According to rMS-RPBEl, ScFeSi(100) surface [P4/nmm] (5.8-Å-thick slab) has a calculated bandgap of 0.0 eV.
At the DFT-PBEsol level, VRh4Pt4(100) surface [I4/mmm] (8.1-Å-thick slab) shows a calculated bandgap of 0.0 eV.
According to DFT-HSE06, the (010) surface of AgH3NBr [P21/m] (8.9 Å film) has a calculated bandgap of 3.7 eV.
According to r2SCAN+D3(BJ), Sc6Cu5Zn [Cmmm] has a calculated bandgap of 0.0 eV.
At the DFT-HSE06 level, AuGaTe3(010) surface [P-1] (6.4-Å-thick slab) shows a calculated bandgap of 0.7 eV.
According to DFT-HSE06, Au4Ag3CdIn [Cm] has a calculated bandgap of 0.0 eV.
At the DFT-HSE06 level, CoPt3 [R-3m] shows a calculated bandgap of 0.0 eV.
At the DFT-HSE06 level, SiSn(001) surface [P4_322] (H-terminated 7.4 Å slab) shows a calculated bandgap of 2.2 eV.
According to r2SCAN+SOC, LiZrRhPb(110) surface [F-43m] (9.2-Å-thick slab) (remark: doubtful: the gap is so narrow that the bands may be crossed or inverted) has a calculated bandgap of 0.1 eV.
According to PBEsol+U, copper(II) hexafluorozirconate(100) surface [C2/m] (8.6-Å-thick slab) has a calculated bandgap of 0.6 eV.
According to HISS+SOC, a thin film exposing the (100) face of BaNi2Si (thickness t ≈ 10 Å) has a calculated bandgap of 0.0 eV.
According to DFT-HSE06, orthorhombic yttrium nickelate perovskite(100) surface (11.0-Å-thick slab) (remark: doubtful) has a calculated bandgap of 0.7 eV.
At the DFT-HSE06 level, HgZn3Te4(010) surface [Cm] (8.7-Å-thick slab) shows a calculated bandgap of 2.2 eV.
According to HSEsol, a thin film exposing the (010) face of Au4CuGa (t_film ≈ 11 Å, surface ∥ parent {001}_tet, Ag replacing the outermost Au) has a calculated bandgap of 0.0 eV.
According to DFT-HSE06, Hf2TiCu3Ga3 [Amm2] has a calculated bandgap of 0.0 eV.
According to DFT-PBEsol, the (100) surface of V2RhGa [I4/mmm] (6.2 Å film) has a calculated bandgap of 0.0 eV.